Computed values

SCAN gives tetragonal ordered Hf₀.₅Ti₀.₅Al₃ (space group No. 123) (remark: doubtful: it includes the strain energy of another functional's geometry) a formation energy of -0.40 eV atom⁻¹.
SCAN+rVV10 predicts that monoclinic NbV₃O₁₀ (space group No. 6) has a formation energy of -2.63 eV atom⁻¹.